| formula | space group | method | mean La Bader volume [Å^3] | mean Ni Bader volume [Å^3] | mean Rh Bader volume [Å^3] | mean Si Bader volume [Å^3] |
|---|---|---|---|---|---|---|
| RhNi4La2Si3 | P-4m2 | DFT-r2SCAN | 19.6 | 14.2 | 18.1 | 16.0 |